HSE06 run on HfTi3O8 (Cm), neutral Hf-on-Ti antisite (site 3 of 3), 36-atom cell finished: computed widest gap near the Fermi level = 3.986 eV, computed gap between filled and empty levels = 3.986 eV
r2SCAN run on CsRhSe2 (P-3m1) finished: computed widest gap near the Fermi level = 1.127 eV, computed gap between filled and empty levels = 1.127 eV
HSE06 run on CsK4CuO2Se (P4/mmm), As substituting for O, 1 in 8 (remark: doubtful) finished: computed widest gap near the Fermi level = 1.053 eV
HSE06 run on PbHgZn2Te4 (Pmm2), neutral Hg-on-Pb antisite, 32-atom cell finished: computed widest gap near the Fermi level = 1.194 eV, computed gap between filled and empty levels = 1.194 eV
HSE06 run on ordered Mg0.2Cd0.8Se0.2Te0.8 (Cm), S substitutional on Te (S_Te) (site 1 of 4), 1 in 12 finished: computed widest gap near the Fermi level = 1.733 eV, computed gap between filled and empty levels = 1.733 eV
WC run on potassium niobium oxide (Amm2) finished: computed widest gap near the Fermi level = 1.949 eV, computed gap between filled and empty levels = 1.949 eV
HSE06 run on In2GaP3 (Pmn2_1), neutral interstitial O atom (O_i), 24-atom cell finished: computed widest gap near the Fermi level = 1.664 eV, computed gap between filled and empty levels = 1.664 eV
SCAN+rVV10 run on CsB2TaO6 (Pmn21) finished: computed widest gap near the Fermi level = 3.964 eV, computed gap between filled and empty levels = 3.964 eV
optB88-vdW run on ordered PbS0.2Se0.8 (I4/m), Sb substitutional on Pb (Sb_Pb) (next to 2 S and 4 Se), 1 in 15 finished: computed widest gap near the Fermi level = 0.422 eV, computed gap between filled and empty levels = 0.000 eV
HSE06 run on CdHg2Se3 (Cc) finished: computed widest gap near the Fermi level = 0.376 eV, computed gap between filled and empty levels = 0.376 eV
HSE06 run on CuSnSbSe3 (P2_1/m), neutral Sb vacancy (V_Sb), 24-atom cell finished: computed widest gap near the Fermi level = 0.229 eV, computed gap between filled and empty levels = 0.000 eV
HSE06 run on Bi4Se3O4 (Amm2) finished: computed widest gap near the Fermi level = 1.255 eV, computed gap between filled and empty levels = 1.255 eV
HSEsol run on Ag3SiF7 (Cm), In substituting for Si, 1 in 4 finished: computed widest gap near the Fermi level = 2.306 eV, computed gap between filled and empty levels = 0.037 eV, net spin moment of the cell = 1 μB, largest spin moment on one atom = 0.245 μB
HSE06 run on ordered In0.25Al0.75P (Cm), Ga substitutional on Al (Ga_Al) (site 3 of 3), 1 in 18 finished: computed widest gap near the Fermi level = 2.374 eV, computed gap between filled and empty levels = 2.374 eV
BEEF-vdW run on Hf2ZrNi4Sb4 (I-42m), neutral Ni vacancy (V_Ni), 33-atom cell finished: computed widest gap near the Fermi level = 0.382 eV, computed gap between filled and empty levels = 0.382 eV
r2SCAN run on LiCa2TcH6 (Fm-3m), neutral Tc-on-Li antisite, 40-atom cell finished: computed widest gap near the Fermi level = 1.031 eV, computed gap between filled and empty levels = 1.031 eV
HSE06 run on KLaO2 (P6_3/mmc), neutral K vacancy (V_K), 32-atom cell (remark: doubtful: the k-mesh, or the interpolation on it, may be too coarse) finished: computed widest gap near the Fermi level = 4.918 eV
r2SCAN+D3(BJ) run on AgCu2BiF8 (I422), neutral Ag-on-Cu antisite, 24-atom cell finished: computed widest gap near the Fermi level = 2.103 eV, computed gap between filled and empty levels = 0.354 eV
LMBJ run on Cd4MnS5 (I-4) finished: computed widest gap near the Fermi level = 2.216 eV, computed gap between filled and empty levels = 2.216 eV
DD-r2SCANH run on calcium tin oxide (P2_1/c), neutral O vacancy (V_O) (next to 2 Ca and 2 Sn), 40-atom cell finished: computed widest gap near the Fermi level = 3.633 eV, computed gap between filled and empty levels = 3.633 eV; vs observed: undoped CaSnO3 (orthorhombic perovskite): band gap = 4.4 eV
PBE0-1/3 run on triclinic copper(II) tungstate, Nb substitutional on W (Nb_W), 1 in 4 (remark: not the ground state; doubtful) finished: computed widest gap near the Fermi level = 2.788 eV; vs observed: undoped CuWO4 (P-1): band gap = 2.3 eV
HSE06 run on β-ferrous sulphate finished: computed widest gap near the Fermi level = 4.009 eV, computed gap between filled and empty levels = 4.009 eV, largest spin moment on one atom = 3.570 μB; vs observed: FeSO4 (CrVO4 type, Cmcm): ordered moment = 4.1 μB (for Fe)
LDA run on ordered Cd0.4Zn0.6Se (Cm) finished: computed widest gap near the Fermi level = 0.671 eV, computed gap between filled and empty levels = 0.671 eV
r2SCAN run on In7P6As (C2) finished: computed widest gap near the Fermi level = 0.885 eV, computed gap between filled and empty levels = 0.885 eV